Q: What does r2SCAN+rVV10 give for monoclinic Fr$_{5}$Sb$_{2}$Br$_{12}$ (C2/m)?
A: The V$_{zz}$(Sb) is -1.14 ×10²¹ V/m², the EFG asymmetry parameter η at the Sb site is 0.15, the Sb quadrupolar coupling constant C$_{Q}$ (absolute value) is 15.0 MHz and the highest NQR transition frequency for Sb is 4.47 MHz.